Simulation summary

| Compound | Symmetry | System | Functional | Remark | Average volume per atom [Å^3/atom] |
|---|---|---|---|---|---|
| Mo2S2SeTe | P3m1 | -1.2% biaxial strain in the (0001) plane | PET-OMat-S+D3(BJ) (machine-learned potential) | - | 19.1 |
| trigonal AgHgI$_2$ | P3m1, no. 156 | - | r²SCAN | - | 40.0 |
| orthorhombic Sr$_3$HfTi$_2$O$_9$ | Cmmm, no. 65 | at p = 2 GPa | LDA | - | 12.0 |
| monoclinic Ag$_2$PdSn | Pm, no. 6 | - | CHGNet 0.3.0 (machine-learned potential) | doubtful: it relaxed to a cell whose proportions differ from the given one's by over 8% | 18.7 |